Simulation summary

Q: What does r²SCAN give for ZnTl2SnAs4 in I-42m?
A: The ρ is 6.646 g/cm^3, the average nearest-neighbor distance ⟨dNN⟩ is 2.557 Å, the lattice constant a is 6.046 Å, the unit-cell edge length c is 12.20 Å and the ⟨dNN⟩ (Tl site, 4-fold coordination) is 2.694 Å.

Task: estimate the GGA-PBEsol result for MoRu2Ag in P4/mmm.
Answer: ρ 11.43 g/cm^3, average nearest-neighbor distance ⟨dNN⟩ 2.685 Å, lattice constant a 2.733 Å, unit-cell edge length c 7.896 Å and ⟨dNN⟩ (Ru site, 12-fold coordination) 2.754 Å

Task: estimate the r²SCAN result for AgAlSe2 (silver aluminum selenide) in P6_3/mmc.
Answer: ρ 5.244 g/cm^3, average nearest-neighbor distance ⟨dNN⟩ 2.492 Å, lattice constant a 3.737 Å, unit-cell edge length c 15.33 Å and ⟨dNN⟩ (Se site, 4-fold coordination) 2.531 Å
As measured, AgAlSe2 (chalcopyrite, I-42d) has a density of 5.07 g/cm³ (X-ray).

Q: What does r²SCAN give for Mg3O2Se in Immm?
A: The ρ is 3.865 g/cm^3, the average nearest-neighbor distance ⟨dNN⟩ is 2.166 Å, the lattice constant a is 3.228 Å, the length of lattice vector b is 4.952 Å, the unit-cell edge length c is 9.883 Å and the ⟨dNN⟩ (O site, 6-fold coordination) is 2.290 Å.

Q: What does r²SCAN+rVV10 give for ZnSeO4 (zinc selenate) in I4_1/a?
A: The ρ is 5.058 g/cm^3, the average nearest-neighbor distance ⟨dNN⟩ is 1.711 Å, the lattice constant a is 4.469 Å and the ⟨dNN⟩ (Se site, 4-fold coordination) is 1.654 Å.

Task: estimate the GGA-PBEsol result for K3RbCu2Sb2 in Pm.
Answer: ρ 3.689 g/cm^3, average nearest-neighbor distance ⟨dNN⟩ 3.019 Å, lattice constant a 6.400 Å, length of lattice vector b 6.199 Å, unit-cell edge length c 6.802 Å and angle between the a and c axes of the conventional cell 107.0 °

Task: estimate the r²SCAN result for Al3GaO6 in Cm.
Answer: ρ 4.222 g/cm^3, average nearest-neighbor distance ⟨dNN⟩ 1.794 Å, lattice constant a 11.95 Å, length of lattice vector b 2.950 Å, unit-cell edge length c 5.668 Å and angle between the a and c axes of the conventional cell 103.8 °

Task: estimate the r²SCAN result for Na3Br2Cl in Cmcm.
Answer: ρ 2.929 g/cm^3, average nearest-neighbor distance ⟨dNN⟩ 2.887 Å, lattice constant a 12.19 Å, length of lattice vector b 7.031 Å, unit-cell edge length c 6.992 Å and ⟨dNN⟩ (Na site, 6-fold coordination) 2.926 Å